Calculated properties

TiNb₂Mo₆ [P3̄1m] by DFT (PBEsol) -> volume 15.7 Å^3/atom
Fe₆Cr₂MoMn₃ [Immm] by DFT (PBEsol) -> volume 11.2 Å^3/atom
LaTaSi₃ [P6₃/mmc] by PET-OMAD-S (machine-learned potential) -> volume 18.8 Å^3/atom
Co2VGe2 [I4/mmm] by DFT (r2SCAN) -> volume 13.8 Å^3/atom
Sc₉Bi₃CN₂ [P3̄m1] by DFT (PBEsol) -> volume 17.9 Å^3/atom
Al₅GaP₂As₄ [C2] by DFT (r2SCAN) -> volume 17.6 Å^3/atom
La4Po3Te [Pm-3m] by BEEF-vdW -> volume 36.7 Å^3/atom
TaV₃Mn₄Co₈ [Pm3̄m] by MACE-MPA-0 (machine-learned potential) -> volume 12.4 Å^3/atom
HgZnSSe [Cm] by Stillinger-Weber (force field) -> volume 23.8 Å^3/atom
Au3Al3Se5S [Cm] by HISS -> volume 22.1 Å^3/atom
HgTeCl [P1̄] by r²SCAN+D3(BJ) -> volume 31.3 Å^3/atom
PdTeSe [P21/m] by DFT (r2SCAN) -> volume 22.7 Å^3/atom
mu-Ta₆Fe₇ by PET-OMat-S (machine-learned potential) -> volume 14.0 Å^3/atom
Nb₄VTl [Amm2] by hybrid DFT (HSE06) -> volume 17.8 Å^3/atom
SbAsN₂O₂ [P1] by DFT (LDA) (remark: doubtful: it relaxed to a cell whose proportions differ from the given one's by over 8%) -> volume 16.1 Å^3/atom
InCu₃O₂ [Cmce] by MACE-MPA-0 (machine-learned potential) (remark: doubtful: it relaxed to a cell whose proportions differ from the given one's by over 8%) -> volume 16.0 Å^3/atom
Zn₄SSePoTe [I4̄] by PET-MAD-S 1.6 (machine-learned potential) -> volume 25.4 Å^3/atom
RbBa2BiO5 [Immm] by r²SCAN+D4 -> volume 18.9 Å^3/atom
WMo₂AlN₄ [P3m1] by MACE-MPA-0 (machine-learned potential) -> volume 11.5 Å^3/atom
MnFe₃Co [Cmmm] by MEAM (force field) -> volume 11.8 Å^3/atom
Y3RhAgPdGa3 [P-6] by DFT (PBEsol) -> volume 19.3 Å^3/atom
CsTlTaCl₆ [P3m1] by DFT (PBEsol) -> volume 28.2 Å^3/atom
Ca₄SnGeTe₆ [C2/m] by DFT (PBEsol) -> volume 30.5 Å^3/atom
Mg₃Sc₂Co₂ [P2/m] by DFT (PBEsol) -> volume 18.7 Å^3/atom
CrAu₈Ag₂ [P1̄] by DFT (PBEsol) (remark: not the ground state) -> volume 16.7 Å^3/atom
BaSrCaLaTe₄ [P2/m] by DFT (r2SCAN) -> volume 36.6 Å^3/atom
In₃AlAs₄ [P3m1] by DFT (PBEsol) -> volume 26.8 Å^3/atom
La₂Pt₂Ga₃Ge₃ [C2] by SevenNet-l3i5 (machine-learned potential) -> volume 20.7 Å^3/atom
LiBaSr₃Bi₃O₁₂ [R3̄m] by hybrid DFT (HSE06) -> volume 14.6 Å^3/atom
LaY3Ni4O10 [Pm] by hybrid DFT (HSE06) -> volume 11.8 Å^3/atom
ZrTaSnSe₆ [Cm] by r²SCAN+D3(BJ) -> volume 24.9 Å^3/atom
Rh₂Au₃Zn₄ [P3̄m1] by PET-OMat-S (machine-learned potential) -> volume 15.3 Å^3/atom